Calculated properties

A silicon-on-carbon antisite defect next to a silicon-on-carbon antisite defect (Si(C)–Si(C)) in 4H-SiC (4H polytype, charge 0, Cs symmetry, local vibrational mode: the 2nd highest of 5, mainly a stretch of Si-Si, in a phonon gap) was studied in DFT (r2SCAN), where its fraction of the mode's kinetic energy on a nearby Si atom (4th largest contribution among 4 such atoms) equals 0.05. Within DFT (r2SCAN), B on Ga's site next to interstitial Be in wurtzite GaN (space group P63mc) (charge 0, C1 but nearly Cs symmetry, local vibrational mode: the 6th highest of 13, mostly of atoms other than the defect's B and Be) (remark: may lie within the host's longitudinal optical band) is found to have a fraction of the mode's kinetic energy on one N atom 1.43 Å from the defect B atom of 0.42, a fraction of the mode's kinetic energy on an N atom 1.52 Å from the defect's B (larger fraction of 2 such atoms) of 0.21, a fraction of the mode's kinetic energy on an N atom 1.52 Å from the defect's B (smaller fraction of 2 such atoms) of 0.21 and a kinetic energy distribution (KED) fraction for the B atom in the defect of 0.04.